First-principles data

RPBE gives Al3Ni2 (P-3m1, No. 164) (D513 structure, in shear on (0001) along [-12-10], other stresses relaxed) (remark: the same calculation in r2SCAN missed its lab check; the indices depend on the axes' setting, which may be turned 180° about c from the usual one) a theoretical strength in shear τ_th (first local maximum of the Cauchy stress) of 12.5 GPa.
TASK on r²SCAN geometries predicts that AlAs (F-43m) with Zn replacing 3.12% of the Al atoms (6.8×10²⁰ cm⁻³) (periodic array of neutral dopants, at the undoped r2SCAN lattice, no spin-orbit coupling) (remark: the same calculation in HSE06 missed its lab check) has a rigid-band optical mass of the undoped host at the same hole density of 0.554 m₀ and an unscreened plasma energy E_p for an equal density of holes in the frozen band structure of the undoped crystal of 1.30 eV.
LC-ωPBE-D3(BJ)/SMD//B3LYP-D4 gives the wet-etch step in which HF in water breaks the Si-C bond of the SiC or SiCO model cluster Si(OH)3-CH2Si(OH)3 (3 further explicit waters, etchant at 1 mol/L, associative path) (remark: this method missed its lab check) a Gibbs free energy of association of the separated reactants into the reactant complex at 25 °C of 22.2 kJ mol⁻¹, a ΔG‡(TS1) vs. separated reactants (Si–F formation + H transfer, 25 °C) of 75.4 kJ mol⁻¹, a Gibbs free energy of the intermediate (adduct) relative to the separated reactants at 25 °C of 61.3 kJ mol⁻¹, a second transition-state free energy at 25 °C for silicon–carbon bond cleavage with 3 hydrogen transfers, referenced to infinitely separated reactants of 160.5 kJ mol⁻¹ and a G(product complex) − G(separated reactants) at 25 °C of -76.8 kJ mol⁻¹.
r²SCAN+rVV10 on rescaled r²SCAN geometries gives the bound I–vacancy pair, with the vacancy on the Al site, in trinickel aluminide (Pm-3m, No. 221) (I next to 12 Ni, including the vacancy's formation, I taken from I2 gas, removed Al referred to the pure element) (remark: not checked against measurements; run without spin, though r2SCAN would give the crystal moments) a solution energy without ZPE correction of 3.59 eV and a solution energy including r2SCAN zero-point energy of 3.61 eV.